With SevenNet-l3i5 (machine-learned potential), we obtain for ScInBi2O6 in R3 (+2.25% shear strain between [0001] and [11-20]) an energy relative to the unstrained structure of 0.959 meV per atom and a shear stress of 0.946 GPa.
Calculations on BaPbTi2O6 in P4/mmm (-0.75% biaxial strain in the (001) plane) with SevenNet-0 (machine-learned potential) yield an energy relative to the unstrained structure of 1.384 meV per atom and a mean in-plane normal stress in the tension-positive convention of -2.330 GPa.